Simulation summary

Within r2SCAN, ThCr2Si2-type Pd2BaAs2 (I4/mmm, tetragonal) is found to have a density of states within about 0.4 eV of the Fermi level of 0.461 states/eV per atom.

A Te dopant on an I site (site 2 of 2) in orthorhombic Ru2Br3I3 (Amm2, orthorhombic) (8.33% Te) was studied in PBE, where its density of states within about 0.4 eV of the Fermi level equals 0.692 states/eV per atom.

Within PBE, a neutral C interstitial in Mo2N (P63/mmc) (24-atom cell) is found to have a density of states within about 0.4 eV of the Fermi level of 0.527 states/eV per atom.

A Mo dopant on a Ta site in hexagonal tantalum niobium phosphide TaNbP2 (P-6m2, hexagonal) (1 in 9) was studied in PBE, where its density of states within about 0.4 eV of the Fermi level equals 0.228 states/eV per atom.

rhombohedral vanadium bismuth antimonide V6BiSb3 (R3m, rhombohedral) was studied in optB86b-vdW, where its density of states within about 0.4 eV of the Fermi level equals 0.865 states/eV per atom.

A neutral Ta self-interstitial in hexagonal zirconium tantalum carbide Zr2TaC (P6_3/mmc, hexagonal) (32-atom cell) was studied in PBEsol, where its density of states within about 0.4 eV of the Fermi level equals 0.670 states/eV per atom.

A neutral Au antisite on the Zn site in cubic Au-Li-Zn compound AuLiZn2 (Fm-3m, cubic) (32-atom cell) was studied in PBE+D3(BJ), where its density of states within about 0.4 eV of the Fermi level equals 0.263 states/eV per atom.

Within PBE, a Ge dopant on an Al site (next to 1 Cu and 3 Ru) in rhombohedral Ru-Cu-Al compound RuCuAl4 (R-3m, rhombohedral) (1 in 16) (remark: doubtful: the average over energy may be far from the value at the Fermi level itself, and can even change the other way) is found to have a density of states within about 0.4 eV of the Fermi level of 0.377 states/eV per atom.

Within PBEsol, pyrite-type Bi2Pt is found to have a density of states within about 0.4 eV of the Fermi level of 0.365 states/eV per atom.

A Cl dopant on a Se site (site 1 of 3) in trigonal MoTaSSe3 (P3m1, trigonal) (under +1% of biaxial strain in the (0001) plane, 16.7% Cl) was studied in MS2, where its density of states within about 0.4 eV of the Fermi level equals 0.186 states/eV per atom.

Within r2SCAN, a neutral Hf vacancy defect in orthorhombic hafnium tantalum niobium carbide HfTaNbC3 (Imm2, orthorhombic) (30-atom cell) is found to have a density of states within about 0.4 eV of the Fermi level of 0.243 states/eV per atom.

Within r2SCAN+D4, cubic silver selenide AgSe3 (Im-3m, cubic) (remark: doubtful) is found to have a density of states within about 0.4 eV of the Fermi level of 0.493 states/eV per atom.